DFT results

Crystal & Space group & System & Theory & Remark & Surface energy [J/m2] \\
\hline
Ca3MgIn & Cmcm & (001) surface, 10.9 Å film & PET-OMAD-S (machine-learned potential) & - & 0.5 \\
(110)-oriented tetragonal BaLa2Zn3 surface & No. 123 & thickness t = 10.7 Å & optPBE-vdW & doubtful: it includes the strain energy of another functional's geometry & 0.7 \\
Na2TaVSe4 & P-6m2 & (11-20) surface, 6.9 Å film & vdW-DF & doubtful: it includes the strain energy of another functional's geometry & 0.7 \\
Y2RuIn3 & P63/mmc & (10-10) surface, 5.0 Å film & HSE06 & doubtful: it includes the strain energy of another functional's geometry & 1.1 \\
(100)-oriented tetragonal Pt7Ga2Sn surface & No. 139 & thickness t = 8.1 Å & HSE06 & doubtful: it includes the strain energy of another functional's geometry & 1.7 \\
(101)-oriented tetragonal Ta2Pt surface & No. 139 & thickness t = 13.7 Å & WC & doubtful: it includes the strain energy of another functional's geometry & 2.8 \\
AcScTeO6 & P312 & (11-20) surface, 10.7 Å film & HISS & doubtful: it includes the strain energy of another functional's geometry & 1.4 \\
(010)-oriented monoclinic Y4SnTe4 surface & No. 12 & thickness t = 4.3 Å & PBEsol & - & 0.7 \\
(100)-oriented orthorhombic HgZn4S3Se2 surface & No. 44 & thickness t = 3.9 Å & PBEsol & - & 0.3 \\
ZrCuGe & Pnma & (001) surface, 11.0 Å film & r2SCAN & - & 2.1 \\
(100)-oriented monoclinic Sr2Ag2Ga surface & No. 15 & thickness t = 20.0 Å & PET-MAD-S 1.6 (machine-learned potential) & - & 0.6 \\
Au2Ag3Zn6 & C2/m & (100) surface, 12.5 Å film & PBEsol & - & 0.9 \\
Y4CoPd & C2/c & (110) surface, 12.7 Å film & PBEsol & - & 1.0 \\
(110)-oriented tetragonal Nb2IrPd surface & No. 123 & thickness t = 4.0 Å & PBEsol & - & 2.6 \\
(110)-oriented orthorhombic TiSnS4 surface & No. 74 & thickness t = 10.0 Å & LDA & - & 0.4 \\
Ca2PtPd & Fm-3m & (110) surface, 9.7 Å film & HSE06 & doubtful: it includes the strain energy of another functional's geometry & 0.8 \\
(10-11)-oriented hexagonal HfZr2 surface & No. 191 & thickness t = 10.0 Å & PET-OMAD-S (machine-learned potential) & - & 1.7 \\
(100)-oriented tetragonal K4AgCl5 surface & No. 79 & thickness t = 14.3 Å & PET-OMAD-S (machine-learned potential) & - & 0.2 \\
(100)-oriented orthorhombic TiMn2Ga3 surface & No. 65 & thickness t = 3.8 Å & r2SCAN & doubtful & 1.3 \\
Ti2Si & P-62m & (10-10) surface, 17.7 Å film & MACE-MPA-0 (machine-learned potential) & - & 2.1 \\
(100)-oriented tetragonal InAl4P5 surface & No. 82 & thickness t = 8.8 Å & HSE06 & - & 1.6 \\
(001)-oriented orthorhombic Au5Cu6Zn surface & No. 71 & thickness t = 17.7 Å & HSE06 & doubtful: it includes the strain energy of another functional's geometry & 1.1 \\
(100)-oriented tetragonal BaMg2Sn2 surface & No. 129 & thickness t = 7.3 Å & r2SCAN+rVV10 & - & 0.9 \\
(001)-oriented cubic Sr2NF surface & No. 227 & thickness t = 10.6 Å & SevenNet-l3i5 (machine-learned potential) & - & 0.4 \\